First-principles data

When C18H14Cl2CoN4 (Pc) is calculated with r2SCAN+rVV10, the average volume per atom is 11.3 Å³/atom.
When CaS2O7 (P-1) is calculated with r²SCAN, the electron effective mass is 0.68 m₀.
When Rb2HfIBr5 (I4mm) is calculated with r2SCAN+rVV10 shifted to the HSE06 gap, the optical absorption edge at 1 μm⁻¹ (direct transitions only) is 3.71 eV, the calculated absorption onset relative to the band gap is 0.02 eV, the optical absorption edge at 10 μm⁻¹ (direct transitions only) is 4.07 eV, the direct contribution to the absorption coefficient at 589 nm is 0.00 per μm and the ideal solar cell efficiency for a 0.5 μm thick absorber with direct absorption only is 0.5 %.
We ran r²SCAN on CuAg2Al6 (Immm) and found that its abs. cross section per particle volume (small sphere in water, 400–700 nm) is 11 μm²/μm³ and its abs. cross section per particle volume (small sphere in water, 700–1350 nm) is 7.0 μm²/μm³.